[DFT-r2SCAN] amorphous In-Ga oxide (In:Ga = 2:1), O atom (bonded to 1 In and 2 Ga at 1.83 to 2.15 Å) (the higher in coupling of 2 such), defect-free, quenched sample 7 (remark: such values missed their lab check; a learned potential made the glass): quadrupole coupling C_Q of ¹⁷O = 5.00 MHz, field-gradient asymmetry η = 0.48
[LAK on r2SCAN geometries] amorphous ternary oxide containing indium and gallium in a mole ratio of 1 to 2, O atom (bonded to 2 In and 2 Ga; 3.36 Å from the defect) at interstitial H (charge +1; as a hydroxyl; nearest metals Ga at 2.4 Å, In at 2.6 Å, In at 2.7 Å, In at 2.9 Å and Ga at 3.1 Å) (remark: such values missed their lab check; a learned potential made the glass): quadrupole coupling C_Q of ¹⁷O = 4.78 MHz
[DFT-r2SCAN] amorphous ternary oxide containing indium and gallium in a mole ratio of 1 to 1, O atom (bonded to 1 In and 2 Ga; 3.99 Å from the defect) at interstitial H (charge +1; as a hydroxyl; nearest metals In at 2.4 Å, Ga at 2.4 Å, Ga at 2.5 Å, In at 2.6 Å and In at 3.8 Å) (remark: such values missed their lab check; a learned potential made the glass): quadrupole coupling C_Q of ¹⁷O = 6.10 MHz, field-gradient asymmetry η = 0.26
[HSE06 on r2SCAN geometries] amorphous ternary oxide containing indium and zinc in a mole ratio of 5 to 1, O atom (bonded to 1 In and 3 Zn; 2.82 Å from the defect) at an O vacancy holding one H (charge +1; as H on metal; the missing O was bonded to 3 In; nearest metals In at 2.0 Å, In at 2.0 Å, In at 2.2 Å, Zn at 3.3 Å and In at 3.6 Å) (remark: such values missed their lab check; a learned potential made the glass): quadrupole coupling C_Q of ¹⁷O = -2.49 MHz
[LAK on r2SCAN geometries] amorphous 3:1:1 indium-gallium-zinc oxide, O atom (bonded to 3 In and 1 Zn; 2.87 Å from the defect) at an O vacancy (charge +2; the missing O was bonded to 2 In, 1 Ga and 1 Zn; nearest metals Zn at 2.3 Å, In at 2.5 Å, In at 2.7 Å, Ga at 2.9 Å and In at 3.1 Å) (remark: such values missed their lab check; a learned potential made the glass): quadrupole coupling C_Q of ¹⁷O = 1.34 MHz
[DFT-r2SCAN] amorphous ternary oxide containing indium and zinc in a mole ratio of 1 to 1, O atom (bonded to 3 In and 1 Zn at 1.97 to 2.22 Å), defect-free, quenched sample 7 (remark: such values missed their lab check; a learned potential made the glass): quadrupole coupling C_Q of ¹⁷O = -2.53 MHz, field-gradient asymmetry η = 0.20
[HSE06 on r2SCAN geometries] amorphous ternary oxide containing indium and zinc in a mole ratio of 2 to 1, O atom (bonded to 4 Zn at 1.91 to 1.99 Å), defect-free, quenched sample 4 (remark: such values missed their lab check; a learned potential made the glass): quadrupole coupling C_Q of ¹⁷O = -1.14 MHz
[DFT-r2SCAN] amorphous Ga-Zn oxide (Ga:Zn = 2:1), O atom (bonded to 3 Ga; 2.79 Å from the defect) at an O vacancy (charge +2; the missing O was bonded to 2 Ga and 1 Zn; nearest metals Ga at 1.9 Å, Ga at 2.2 Å, Zn at 2.5 Å, Ga at 3.4 Å and Ga at 3.5 Å) (remark: such values missed their lab check; a learned potential made the glass): quadrupole coupling C_Q of ¹⁷O = 4.25 MHz, field-gradient asymmetry η = 0.32
[DFT-r2SCAN] amorphous Ga2O3, O atom (bonded to 3 Ga at 1.83 to 2.01 Å) (the 3rd highest in coupling of 5 such), defect-free, quenched sample 6 (remark: such values missed their lab check; a learned potential made the glass): quadrupole coupling C_Q of ¹⁷O = 5.72 MHz, field-gradient asymmetry η = 0.14
[HSE06 on r2SCAN geometries] amorphous 5:1:3 indium-gallium-zinc oxide, O atom (bonded to 2 In and 1 Zn; 3.90 Å from the defect) at an O vacancy (charge 0; the missing O was bonded to 1 In, 1 Ga and 1 Zn; nearest metals Ga at 1.4 Å, Zn at 1.6 Å, In at 2.1 Å, Zn at 3.3 Å and Zn at 3.4 Å) (remark: such values missed their lab check; a learned potential made the glass): quadrupole coupling C_Q of ¹⁷O = 4.33 MHz
[HSE06 on r2SCAN geometries] amorphous 2:3:1 indium-gallium-zinc oxide, O atom (bonded to 2 In and 1 Ga; 2.94 Å from the defect) at an O vacancy holding one H (charge -1; as H on metal; the missing O was bonded to 1 In and 2 Ga; nearest metals Ga at 1.7 Å, In at 1.8 Å, Ga at 2.1 Å, Ga at 3.0 Å and Ga at 3.5 Å) (remark: such values missed their lab check; a learned potential made the glass; the structure isn't a minimum in HSE06; metals trap two of the electrons, and in HSE06 such forms are almost never as stable as charge +1; includes a lasting rearrangement of the glass): quadrupole coupling C_Q of ¹⁷O = 5.91 MHz
[DFT-r2SCAN] amorphous 2:1:1 indium-gallium-zinc oxide, O atom (bonded to 2 In and 1 Ga; 2.97 Å from the defect) at an O vacancy with one H 3.7 Å away (charge -1; as H on metal; the missing O was bonded to 1 In, 1 Ga and 1 Zn; the metals nearest to the vacant site are In at 2.2 Å, In at 2.6 Å, Ga at 3.3 Å, Zn at 3.6 Å and Ga at 3.8 Å) (remark: such values missed their lab check; a learned potential made the glass; it may ionize in a larger cell; metals trap two of the electrons, and in HSE06 such forms are almost never as stable as charge +1; includes a lasting rearrangement of the glass): quadrupole coupling C_Q of ¹⁷O = 5.69 MHz, field-gradient asymmetry η = 0.72